{"formula": "Hg3Cd3In", "sg": "I4mm", "xc": "r2SCAN, from the Fermi surface", "mean intraband plasma frequency [eV]": 7.22}
{"formula": "BiGeO4", "sg": "I41/a", "xc": "r2SCAN+rVV10, from the Fermi surface", "mean intraband plasma frequency [eV]": 1.83}
{"formula": "AlB2-type ZrB2", "xc": "r2SCAN, from the Fermi surface", "mean intraband plasma frequency [eV]": 4.56}
{"formula": "Ba2ZnSbO6", "sg": "Fm-3m", "xc": "r2SCAN+rVV10, from the Fermi surface", "mean intraband plasma frequency [eV]": 2.01}
{"formula": "PtZn4", "sg": "Im-3m", "xc": "r2SCAN, from the Fermi surface", "mean intraband plasma frequency [eV]": 1.22}
{"formula": "K3C4S", "sg": "R-3m", "xc": "r2SCAN+rVV10, from the Fermi surface", "mean intraband plasma frequency [eV]": 2.35}
{"formula": "PdAu3H", "sg": "P4/nmm", "xc": "r2SCAN, from the Fermi surface", "mean intraband plasma frequency [eV]": 7.02}
{"formula": "Hf3Zr2C2", "sg": "P3m1", "xc": "r2SCAN, from the Fermi surface", "mean intraband plasma frequency [eV]": 2.75}
{"formula": "PtAl4", "sg": "C2/m", "xc": "r2SCAN, from the Fermi surface", "mean intraband plasma frequency [eV]": 2.22}
{"formula": "NaCl-type YTe", "xc": "r2SCAN+rVV10, from the Fermi surface", "mean intraband plasma frequency [eV]": 5.93}
{"formula": "TaAu2", "sg": "P6/mmm", "xc": "r2SCAN+rVV10, from the Fermi surface", "mean intraband plasma frequency [eV]": 5.04}
{"formula": "AlB2", "sg": "Cmcm", "xc": "r2SCAN, from the Fermi surface", "mean intraband plasma frequency [eV]": 6.50}
{"formula": "Ba2BiMgO6", "sg": "Fm-3m", "xc": "r2SCAN, from the Fermi surface", "mean intraband plasma frequency [eV]": 1.52}
{"formula": "Zn4Si", "sg": "P-3m1", "xc": "r2SCAN, from the Fermi surface", "mean intraband plasma frequency [eV]": 7.72}
{"formula": "NbO2", "sg": "I4/mmm", "xc": "r2SCAN+rVV10, from the Fermi surface", "mean intraband plasma frequency [eV]": 1.52}
{"formula": "V2CSb", "sg": "P63/mmc", "xc": "r2SCAN, from the Fermi surface", "mean intraband plasma frequency [eV]": 3.41}